r2SCAN+rVV10 predicts that the reaction O-H* + HfCl4 → O-HfCl3* + HCl at a full inhibitor layer of butylphosphonic acid (bound by BuPO3H2 + OH* → PC4H10O3* + H2O; 1.4 per nm²), less one molecule per cell, on amorphous WO3 with 4.1 OH per nm² (a model of tungsten's native oxide) (1.46 nm² cell) (remark: one patch of a glass that a learned potential made) has a r‡(H–Cl) for the reacting atoms of 1.44 angstrom, a r‡(Hf–O) for the reacting atoms of 2.09 angstrom, a r‡(O–H) for the reacting atoms of 1.36 angstrom and a r‡(Hf–Cl) for the reacting atoms of 2.67 angstrom.
r2SCAN+rVV10 predicts that the reaction O-H* + WOCl4 → O-WOCl3* + HCl at a full inhibitor layer of (dimethylamino)trimethylsilane (bound by SiMe3(NMe2) + H* → SiC3H9* + C2H7N; 2.7 per nm²), less one molecule per cell, on amorphous Al2O3 with 7.2 OH per nm² (1.11 nm² cell) (remark: one patch of a glass that a learned potential made; the slab has a lower form) has a r‡(H–Cl) for the reacting atoms of 1.49 angstrom, a r‡(W–O) for the reacting atoms of 1.90 angstrom, a r‡(O–H) for the reacting atoms of 1.32 angstrom and a r‡(W–Cl) for the reacting atoms of 2.72 angstrom.
r2SCAN+rVV10 predicts that the reaction O-H* + HfCl4 → O-HfCl3* + HCl at a full inhibitor layer of imidazole (bound by imidazole + OH* → C3H3N2* + H2O; 3.3 per nm²) on amorphous HfO2 with 6.7×10¹⁴ OH/cm² (lateral cell area: 1.19 nm²) (remark: an unconfirmed saddle; one patch of a glass that a learned potential made) has a r‡(H–Cl) for the reacting atoms of 1.40 angstrom, a r‡(Hf–O) for the reacting atoms of 2.17 angstrom, a r‡(O–H) for the reacting atoms of 1.49 angstrom and a r‡(Hf–Cl) for the reacting atoms of 3.19 angstrom.
r2SCAN+rVV10 predicts that the reaction O-H* + MoCl5 → O-MoCl4* + HCl at a full inhibitor layer of benzoic acid (bound by PhCOOH + OH* → C7H5O2* + H2O; 3.4 per nm²), less one molecule per cell, on amorphous SiO2 with 4.1×10¹⁴ OH/cm² (lateral cell area: 1.45 nm²) (remark: one patch of a glass that a learned potential made; the slab has a lower form) has a r‡(H–Cl) for the reacting atoms of 1.37 angstrom, a r‡(Mo–O) for the reacting atoms of 2.02 angstrom, a r‡(O–H) for the reacting atoms of 1.55 angstrom and a r‡(Mo–Cl) for the reacting atoms of 2.61 angstrom.